Calculated properties

Formula; System; Functional; Remark; Result
OH-covered a-SiO2 with 4.1 OH nm⁻²; "reaction O-SiHMe2* + H2O → O-SiMe2(OH)* + H2 (co-reactant's ligand exchange; following O-H* + SiH2Me2 → O-SiHMe2* + H2; the grafted Si is bonded to one O of the surface), 1.45 nm² surface cell"; r2SCAN+rVV10; one patch of a glass that a learned potential made; "transition-state interatomic distance of the Si–O bond made in the reaction 1.81 Å; transition-state interatomic distance of the H–O bond made in the reaction 1.47 Å; R(H-H) in the transition-state geometry, new bond 1.05 Å; transition-state interatomic distance of the O–H bond broken in the reaction, smaller of two values 1.03 Å; TS bond length of the longer of the two O–H bonds that are cleaved 1.17 Å; transition-state interatomic distance of the Si–H bond broken in the reaction 1.75 Å"
Si(100)-(2×1), with one H on each dimer atom; etch step (*Si)2(*SiH)SiBr + H2O(g) → (*Si)2SiBr(OH) + *SiH2 (H2O breaking the Si-Si dimer bond), 1.18 nm² cell; r2SCAN+rVV10; -; "Si-O distance at the transition state (a bond that the reaction forms) 1.85 Å; Si-H distance at the transition state (a bond that the reaction forms) 2.03 Å; oxygen–hydrogen separation in the transition state for the bond that breaks 1.06 Å; scissile Si–Si bond length in the transition-state geometry 3.12 Å; lower limit for the imaginary reaction-coordinate frequency of the activated complex 354 1/cm"